First-principles data

dimerized Si(100)-(2×1) surface saturated with one H atom per dimer atom, (1,3-cyclohexadiene)(p-cymene)ruthenium adsorbed, 1.18 nm² surface unit cell
functional: r2SCAN+rVV10
remark: crowded by its periodic images
supercell dipole moment change due to adsorption, positive when the positive end points to the vacuum: 0.12 e Å
zero-point energy correction to the adsorption energy: 0.01 eV
harmonic ΔS of adsorption at 250 °C and 1 bar: -199 J/(mol K)

InGaZnO4 in P2/m, Fe on Ga's site, Ga and Zn ordered in rows, charge 0, spin 5/2, about Cs symmetry, nucleus: Fe with 5 O at 1.89 to 2.17 Å, part of the defect and with the most spin
functional: DD-PBE0 on HSE06 geometries
∫(ρ↑ − ρ↓) dV over the atom's Voronoi cell: 4.251 electrons

(11-23)[1-100] symmetric tilt grain boundary in AlB2-type TiB2
functional: DFT-r2SCAN
distance from the centre of the largest interstitial void to the nearest atomic nucleus: 1.87 Å

H atom transfer from adsorbed SiHI to the Si-terminated NbSi2(10-12) surface, leaving SiI*
functional: harmonic transition-state theory on rev-vdW-DF2
remark: this method missed its lab check on barriers; a pose with a barely broken bond is lower
base-10 logarithm of the per-site reverse rate constant in s⁻¹ at 300 °C and unit coverages: 9.3

amorphous oxide with a metal composition of In:Ga:Zn = 1:1:4, Zn atom (bonded to 4 O at 1.92 to 2.03 Å), pristine, quenched model 2
functional: DFT-r2SCAN
remark: such values missed their lab check; a learned potential made the glass
nuclear quadrupole coupling constant C_Q of ⁶⁷Zn: -20.2 MHz
η (EFG): 0.47

isolated neutral Ti–Hf atom pair, spin treatment: unrestricted, state: lowest found
functional: scalar-relativistic MP2
remark: unlike r2SCAN's
number of spin-up minus spin-down electrons with the atoms 1.3 Å apart: 2
number of spin-up minus spin-down electrons with the atoms 1.4 Å apart: 2

α-quartz GeO2 in P3121, interstitial Cl
functional: DD-RSH-CAM
remark: this charge state isn't settled
nearest-neighbor Cl-O distance (charge state +5): 1.37 Å
nearest-neighbor Cl-O distance (charge state +3): 1.54 Å
nearest-neighbor Cl-O distance (charge state +1): 1.87 Å
nearest-neighbor Cl-Ge distance (charge state -1): 2.31 Å

freestanding Hf0.5Zr0.5O2 membrane with (111) faces and 10 cation layers, derived from the monoclinic P21/c polymorph, bare, with alternating planes of hafnium and zirconium
functional: r2SCAN+rVV10
remark: the same calculation in HSE06 missed its lab check; the k-mesh can miss a band edge
bulk-based ionization potential (IP) of the surface with higher E_vac: 7.34 eV
bulk-referenced IP of the surface with the lower vacuum energy: 7.29 eV